- gas-phase ion-pair formation e⁻ + Ni(OH)(dmap) → Ni(dmap)⁺ + OH⁻ + e⁻, dmap: 1-dimethylamino-2-propoxo: B2GP-PLYP-D3(BJ)//ωB97X-D3(BJ) (remark: not checked against measurements) minimum energy thermochemically required for the reaction at 0 K 8.88 eV
- the gas-phase ion-pair formation e⁻ + Co(CO)(NO)(py) → Co(NO)(py)⁻ (rearranged) + CO⁺ + e⁻, py: pyridine: ωB97M-V//ωB97X-D3(BJ) (remark: not checked against measurements; spin-contaminated) minimum energy thermochemically required for the reaction at 0 K 14.67 eV